Simulation summary

Compound	Space group	Method	Result
TaRhAuZn	I-4m2	PET-OMat-S (machine-learned potential)	formation energy -0.24 eV per atom
rhombohedral magnesium iron tin oxide MgFeSn2O6	R3, #146	r2SCAN	calculated band gap 0.00 eV
orthorhombic intermetallic Fe2CoPt2Ni3	Pmmm, #47	MACE-MPA-0 (machine-learned potential)	shear modulus (Hill average) 100.2 GPa; Young's modulus (Hill average) 259.0 GPa; Poisson's ratio (Hill average) 0.292; longitudinal speed of sound in a polycrystal 5.298 km/s; transverse speed of sound in a polycrystal 2.871 km/s; elastic Debye temperature 410.1 K
trigonal intermetallic Zr3TaGa2	P-3m1, #164	PBEsol	volume 18.6 Å³ per atom